- rhombohedral BaTiO3, Pd atom occupying a Ti lattice site, atoms exchanged with reservoirs of the pure elements: r2SCAN with HSE06 band edges (remark: not checked against measurements) midgap formation energy 9.10 eV, energetically most favorable charge state, Fermi level halfway between VBM and CBM 0.00 e
- MgZnSe2 in P-4m2, Mo on Mg's site, an ordered alloy, with the pure elements as reservoirs: r2SCAN+rVV10 with HSE06 band edges (remark: not checked against measurements) midgap formation energy 4.19 eV, energetically most favorable charge state, Fermi level halfway between VBM and CBM 1 e
- rhombohedral Sb2Te3, Li at an interstitial site, atoms exchanged with reservoirs of the pure elements: hybrid DFT (HSE06) (remark: an unsure finite-size correction; a lower state may be missing; not checked against measurements) midgap formation energy -1.08 eV, energetically most favorable charge state, Fermi level halfway between VBM and CBM 1 e, defect formation energy ΔH_D,q (q = +1, E_F = E_V) -1.32 eV
- wurtzite CdSe, Fe at an interstitial site, atoms exchanged with reservoirs of the pure elements: rev-vdW-DF2 with HSE06 band edges (remark: a lower state may be missing; not checked against measurements) midgap formation energy 1.73 eV, energetically most favorable charge state, Fermi level halfway between VBM and CBM 2 e
- sphalerite-type CdTe, Bi atom occupying a Te lattice site, atoms exchanged with reservoirs of the pure elements: r2SCAN+rVV10 with HSE06 band edges (remark: not checked against measurements) midgap formation energy 2.04 eV, energetically most favorable charge state, Fermi level halfway between VBM and CBM -1 e
- 2H-MoTe2, Be atom occupying a Mo lattice site, atoms exchanged with reservoirs of the pure elements: rev-vdW-DF2 with HSE06 band edges (remark: not converged with the cell's size; not checked against measurements) midgap formation energy 2.75 eV, energetically most favorable charge state, Fermi level halfway between VBM and CBM 0.00 e
- GaAl3P4 in P-43m, cubic, Te atom occupying a P lattice site, ordered compound, μ_i set to the pure elements: hybrid DFT (HSE06) (remark: not checked against measurements) midgap formation energy 0.62 eV, energetically most favorable charge state, Fermi level halfway between VBM and CBM 1 e, defect formation energy ΔH_D,q (q = +1, E_F = E_V) -0.54 eV
- Al7BN8 in Cm, interstitial Fe, an ordered alloy, in the growth that favours it most, with chemical potentials relative to the elements of 0 eV for Fe: r2SCAN with HSE06 band edges (remark: a lower state may be missing; not checked against measurements) midgap formation energy 3.11 eV
- Ge4Se3S in P-1, triclinic, O at an interstitial site, ordered compound, μ_i set to the pure elements: rev-vdW-DF2 with HSE06 band edges (remark: a lower state may be missing; not checked against measurements) midgap formation energy -1.29 eV, energetically most favorable charge state, Fermi level halfway between VBM and CBM 0.00 e
- 3R-MoS2 in R3m, rhombohedral, Pt atom occupying a Mo lattice site, atoms exchanged with reservoirs of the pure elements: rev-vdW-DF2 with HSE06 band edges (remark: not checked against measurements) midgap formation energy 4.86 eV, energetically most favorable charge state, Fermi level halfway between VBM and CBM -1 e
- galena (PbS) in Fm-3m, B on Pb's site, with the pure elements as reservoirs: r2SCAN+rVV10 with HSE06 band edges (remark: not checked against measurements) midgap formation energy 1.49 eV, energetically most favorable charge state, Fermi level halfway between VBM and CBM 1 e
- MgZn7Se8 in F-43m, cubic, Y atom occupying a Zn lattice site, ordered alloy, Wyckoff 4b, NN: 4 Se, d_avg = 2.47 Å, Δμ_i = 0 vs. pure elements: rev-vdW-DF2 with HSE06 band edges (remark: not checked against measurements) midgap formation energy -1.69 eV, energetically most favorable charge state, Fermi level halfway between VBM and CBM 1 e
- Al8SbAs7 in F-43m, cubic, Cd atom occupying an Al lattice site, ordered-alloy host, Wyckoff position 16e, coordinated by 3 As and 1 Sb (mean bond length 2.49 Å), elemental reservoirs: hybrid DFT (HSE06) (remark: not checked against measurements) midgap formation energy 1.41 eV, energetically most favorable charge state, Fermi level halfway between VBM and CBM -1 e, defect formation energy ΔH_D,q (q = 0, E_F = E_V) 1.50 eV, defect formation energy ΔH_D,q (q = -1, E_F = E_V) 2.24 eV
- BiSbTe3 in P2/m, monoclinic, Be atom occupying a Bi lattice site, ordered compound, μ_i set to the pure elements: r2SCAN+rVV10 with HSE06 band edges (remark: an unsure finite-size correction; not checked against measurements) midgap formation energy 0.42 eV, energetically most favorable charge state, Fermi level halfway between VBM and CBM -1 e
- InAlP2 in P-4m2, tetragonal, B at an interstitial site, atoms exchanged with reservoirs of the pure elements: hybrid DFT (HSE06) (remark: a lower state may be missing; not checked against measurements) midgap formation energy 3.68 eV, energetically most favorable charge state, Fermi level halfway between VBM and CBM 1 e, defect formation energy ΔH_D,q (q = +3, E_F = E_V) 1.66 eV, defect formation energy ΔH_D,q (q = +1, E_F = E_V) 2.55 eV, defect formation energy ΔH_D,q (q = 0, E_F = E_V) 4.04 eV, defect formation energy ΔH_D,q (q = -1, E_F = E_V) 5.70 eV
- wurtzite BeO in P63mc, interstitial Ag, with the pure elements as reservoirs: r2SCAN with HSE06 band edges (remark: a lower state may be missing; not checked against measurements) midgap formation energy 11.04 eV, energetically most favorable charge state, Fermi level halfway between VBM and CBM 1 e
- rock-salt PbSe in Fm-3m, cubic, Mg atom occupying a Pb lattice site, atoms exchanged with reservoirs of the pure elements: r2SCAN+rVV10 with HSE06 band edges (remark: not checked against measurements) midgap formation energy -1.21 eV, energetically most favorable charge state, Fermi level halfway between VBM and CBM 0.00 e
- Al2SbAs in P-4m2, tetragonal, Ni at an interstitial site, ordered compound, μ_i set to the pure elements: hybrid DFT (HSE06) (remark: a lower state may be missing; a hybrid suits this metal reservoir poorly; not checked against measurements) midgap formation energy 0.89 eV, energetically most favorable charge state, Fermi level halfway between VBM and CBM 0.00 e, defect formation energy ΔH_D,q (q = +1, E_F = E_V) 0.42 eV, defect formation energy ΔH_D,q (q = 0, E_F = E_V) 0.89 eV
- MgAl2O4 spinel in Fd-3m, cubic, Pt atom occupying a Mg lattice site, atoms exchanged with reservoirs of the pure elements: r2SCAN with HSE06 band edges (remark: not checked against measurements) midgap formation energy 8.79 eV, energetically most favorable charge state, Fermi level halfway between VBM and CBM 0.00 e
- ZrSiO4 in I4_1/amd, tetragonal, Pd atom occupying a Zr lattice site, atoms exchanged with reservoirs of the pure elements: rev-vdW-DF2 with HSE06 band edges (remark: not checked against measurements) midgap formation energy 11.66 eV, energetically most favorable charge state, Fermi level halfway between VBM and CBM -1 e
- YAG (Y3Al5O12), Bi atom occupying an Al lattice site, Wyckoff 16a site with 6 O neighbours, mean distance 1.92 Å, chemical potentials set to the elemental phases: r2SCAN with HSE06 band edges (remark: not checked against measurements) midgap formation energy 7.53 eV, energetically most favorable charge state, Fermi level halfway between VBM and CBM 0.00 e
- tetragonal PbTiO3, Li atom occupying a Ti lattice site, atoms exchanged with reservoirs of the pure elements: rev-vdW-DF2 with HSE06 band edges (remark: not checked against measurements) midgap formation energy 4.48 eV, energetically most favorable charge state, Fermi level halfway between VBM and CBM -3 e
- Aurivillius-phase SrBi2Ta2O9 in Cmc2_1, orthorhombic, Be atom occupying a Bi lattice site, atoms exchanged with reservoirs of the pure elements: rev-vdW-DF2 with HSE06 band edges (remark: not checked against measurements) midgap formation energy -0.79 eV, energetically most favorable charge state, Fermi level halfway between VBM and CBM -1 e
- zircon-type HfSiO4, Nb atom occupying a Si lattice site, atoms exchanged with reservoirs of the pure elements: r2SCAN with HSE06 band edges (remark: not converged with the cell's size; not checked against measurements) midgap formation energy 2.52 eV, energetically most favorable charge state, Fermi level halfway between VBM and CBM 1 e
- Pb2ZrTiO6 in R3m, rhombohedral, Pd atom occupying a Pb lattice site, Wyckoff 3a site with 9 O neighbours, mean distance 2.77 Å, chemical potentials set to the elemental phases: hybrid DFT (HSE06) (remark: a lower state may be missing; a hybrid suits this metal reservoir poorly; not checked against measurements) midgap formation energy 1.75 eV, energetically most favorable charge state, Fermi level halfway between VBM and CBM 0.00 e, defect formation energy ΔH_D,q (q = +2, E_F = E_V) 0.64 eV, defect formation energy ΔH_D,q (q = +1, E_F = E_V) 1.17 eV, defect formation energy ΔH_D,q (q = 0, E_F = E_V) 1.75 eV, defect formation energy ΔH_D,q (q = -1, E_F = E_V) 4.14 eV
- B20 RuSi, Pd at an interstitial site, atoms exchanged with reservoirs of the pure elements: hybrid DFT (HSE06) (remark: an unsure finite-size correction; a lower state may be missing; a hybrid suits this metal reservoir poorly; not checked against measurements) midgap formation energy 4.97 eV, energetically most favorable charge state, Fermi level halfway between VBM and CBM 0.00 e, defect formation energy ΔH_D,q (q = 0, E_F = E_V) 4.97 eV, defect formation energy ΔH_D,q (q = -1, E_F = E_V) 5.35 eV
- Ga3AlP4 in P-43m, cubic, Ni at an interstitial site, ordered compound, μ_i set to the pure elements: rev-vdW-DF2 with HSE06 band edges (remark: a lower state may be missing; not checked against measurements) midgap formation energy 1.24 eV, energetically most favorable charge state, Fermi level halfway between VBM and CBM 0.00 e
- MgZnO2 in Pmc2_1, orthorhombic, Nb atom occupying a Mg lattice site, ordered compound, μ_i set to the pure elements: hybrid DFT (HSE06) (remark: a hybrid suits this metal reservoir poorly; not checked against measurements) midgap formation energy -0.25 eV, energetically most favorable charge state, Fermi level halfway between VBM and CBM 3 e, defect formation energy ΔH_D,q (q = +3, E_F = E_V) -6.05 eV, defect formation energy ΔH_D,q (q = +2, E_F = E_V) -3.57 eV, defect formation energy ΔH_D,q (q = +1, E_F = E_V) -0.01 eV
- cubic SrTiO3, Ir atom occupying a Ti lattice site, atoms exchanged with reservoirs of the pure elements: rev-vdW-DF2 with HSE06 band edges (remark: not checked against measurements) midgap formation energy 7.71 eV, energetically most favorable charge state, Fermi level halfway between VBM and CBM 1 e
- HfZrO4 in P-1, Pb on Zr's site, an ordered alloy, with the pure elements as reservoirs: hybrid DFT (HSE06) (remark: a hybrid suits this metal reservoir poorly; not checked against measurements) midgap formation energy 9.05 eV, energetically most favorable charge state, Fermi level halfway between VBM and CBM 0.00 e, defect formation energy ΔH_D,q (q = 0, E_F = E_V) 9.05 eV, defect formation energy ΔH_D,q (q = -2, E_F = E_V) 15.38 eV
- ceria (CeO2) in Fm-3m, cubic, Gd atom occupying a Ce lattice site, atoms exchanged with reservoirs of the pure elements: rev-vdW-DF2 with HSE06 band edges (remark: the guest's 4f shell is frozen; not checked against measurements) midgap formation energy 1.32 eV, energetically most favorable charge state, Fermi level halfway between VBM and CBM -1 e
- Zn4SeS3 in P-43m, cubic, K atom occupying a Zn lattice site, ordered compound, μ_i set to the pure elements: r2SCAN with HSE06 band edges (remark: not converged with the cell's size; not checked against measurements) midgap formation energy 1.40 eV, energetically most favorable charge state, Fermi level halfway between VBM and CBM -1 e